DFT results

1. Mg2Al2Se3Te2 [P-3m1], neutral Te vacancy, 63-atom cell, from the pure elements: vdW-DF2 (remark: doubtful: it includes the strain energy of another functional's geometry) formation energy E_f 2.01 eV
2. ZrHf₃N₃ [R3m], substitutional B impurity at the N site (B_N) (site 3 of 3), sublattice concentration 1/12: BEEF-vdW near-Fermi-level density of states (DOS, window half-width ≈ 0.4 eV) 0.455 states/eV per atom
3. Fe5Pt2PdNi2 [P4/mmm]: PBEsol V/N 12.4 A^3/atom
4. Ti6ZnGa [Pm-3], Ge substituting for Ga, 1 in 4: PBEsol substitution energy -0.48 eV
5. Ni₃TiCa₂As₄ [C222]: BEEF-vdW near-Fermi-level density of states (DOS, window half-width ≈ 0.4 eV) 0.491 states/eV per atom
6. AgPdZr₄ [P4/mmm], neutral Pd-on-Zr antisite defect (Pd_Zr) (13-fold site), 24-site supercell, all Δμ = 0 relative to the elemental phases: r2SCAN+D3(BJ) formation energy E_f 0.63 eV
7. CoK₅SeO₂ [P4/mmm], substitutional As impurity at the Se site (As_Se), sublattice concentration 1/4: HSE06 (remark: doubtful: it includes the strain energy of another functional's geometry) substitution energy 3.09 eV
8. CdI2-type silicon disulfide [P3̄m1], 2D slab, layer count 1: PET-OMat-S+D3(BJ) (machine-learned potential) cleavage energy Ecl 0.32 J m-2
9. Ta₂PtS₄Se₂, substitutional Cl impurity at the Se site (Cl_Se) in a sheet, sublattice concentration 1/10: GAM work function 5.02 eV
10. CoRuHfSc [F4̄3m]: r²SCAN V/N 15.9 A^3/atom
11. Sr2Ni6Sn [C2/m]: PBEsol calculated Eg 0.00 eV
12. lithium metasilicate [Cmc2₁]: HSE06 calculated maximum gap around the Fermi energy 7.199 eV, calculated highest occupied to lowest unoccupied eigenvalue gap 7.199 eV
13. La₂NSeF [C2/m], (110) facet, film thickness 11.4 Å: HSE06 calculated lowest direct band-gap energy E_dir 3.077 eV
14. Hf₈C₃N₃S₂ [P3̄m1]: r²SCAN unit cell dimension a 3.300 Å, cell length c 22.53 Å
15. TiAu4 [I4/m], (100) surface, 12.9 Å film: r²SCAN work function 5.04 eV
16. Ti₄EuBa₃O₁₀ [I4/mmm]: MACE-MPA-0 (machine-learned potential) V/N 14.8 A^3/atom
17. V3Ag2 [I4/mmm], (110) surface, 8.5 Å film: BLYP work function 3.74 eV
18. CaSr₄Ba [P4/mmm]: PBEsol lowest zone-center optical phonon frequency (negative if imaginary) 49.93 cm^-1
19. ZnFeTi₄ [P4/mmm], (110) facet, film thickness 8.3 Å: LDA near-Fermi-level density of states (DOS, window half-width ≈ 0.2 eV) 1.131 states/eV per atom, electron spin polarization in an energy window around EF 11.00 %, maximum site-projected spin moment 0.352 μ_B
20. CuWTi [P4/nmm], (100) facet, film thickness 6.3 Å: EAM (force field) surface energy per unit area 2.09 J m-2
21. YScRhPt [P4mm], neutral Pt vacancy, 32-atom cell, from the pure elements: PBEsol formation energy E_f 2.10 eV
22. NiCo₄Fe₅ [P4/m], (101) facet, film thickness 10.3 Å: HSEsol work function 4.17 eV
23. CaNiPN, (100) film, about 7 Å thick (on the ordered crystal's own axes), with Cd for the outermost Ca: PBEsol work function 4.36 eV
24. platinum monosulfide [P4₂/m], substitutional Hf impurity at the Pt site (Hf_Pt) (site 1 of 3), sublattice concentration 1/16: PET-MAD-S 1.6 (machine-learned potential) substitution energy -2.74 eV